Simulation summary

HSE06 predicts that Pb2Cd2Sn4Te3S5 (Cm) (remark: doubtful: it includes the strain energy of another functional's geometry) has an energy of mixing from PbCdSn2Te4 and PbCdSn2S4 in the Imma structure of 8.989 meV/atom.